| Formula | Symmetry | Theory | Remark | Calculated band gap [eV] | measured |
|---|---|---|---|---|---|
| AuH3SBr3 | No. 7 | HSE06 hybrid DFT | - | 0.00 | - |
| Na3Ta2NbN6 | No. 12 | r2SCAN meta-GGA | - | 1.50 | - |
| KAcZn2H8 | No. 147 | HSE06 hybrid DFT | - | 4.17 | - |
| Er4Pt9Al24 | P-1 | r2SCAN meta-GGA | 4f levels left out | 0.00 | - |
| NaGaW2O8 | No. 13 | r2SCAN meta-GGA | - | 3.59 | - |
| Fr4Ca3Br10 | No. 139 | HSE06 hybrid DFT | - | 5.39 | - |
| La2Pd4GaAs3 | No. 115 | HSE06 hybrid DFT | - | 0.00 | - |
| Mo2CrRh9 | No. 123 | r2SCAN meta-GGA | - | 0.00 | - |
| HfZr6Zn | Pm-3 | r2SCAN meta-GGA | - | 0.00 | - |
| Sr2MgNi2 | Immm | r2SCAN meta-GGA | - | 0.00 | - |
| C14H12O10Pb2S2 | P21/c | HSE06 hybrid DFT | - | 3.84 | - |
| Nb3Zn3C | Fd-3m | r2SCAN meta-GGA | - | 0.00 | - |
| CaZnF4 | No. 36 | HSE06 hybrid DFT | - | 6.88 | - |
| BaSrCaMoO6 | F-43m | HSE06 hybrid DFT | - | 3.44 | - |
| Sr2Fe2As2N | No. 12 | HSE06 hybrid DFT | - | 1.24 | - |
| Y2Zn2In | No. 127 | r2SCAN meta-GGA | - | 0.00 | - |
| NaLiWS4 | No. 63 | HSE06 hybrid DFT | - | 2.38 | - |
| Rb3DySc2Te6 | No. 12 | HSE06 hybrid DFT | 4f levels left out | 1.70 | - |
| Li3PaGe2Se6 | C2/m | HSE06 hybrid DFT | - | 1.74 | - |
| BaMo6Te3S3 | No. 174 | r2SCAN+rVV10 | - | 0.00 | - |
| Ca2HfO4 | No. 55 | GW (G0W0@r2SCAN) | - | 6.27 | - |
| arsenopyrite (FeAsS) | - | GW (G0W0@r2SCAN) | - | 0.88 | band gap 0.78 eV |
| Y3GeS6 | No. 36 | r2SCAN meta-GGA | - | 0.00 | - |
| Sr3SnRuO7 | No. 107 | HSE06 hybrid DFT | - | 0.00 | - |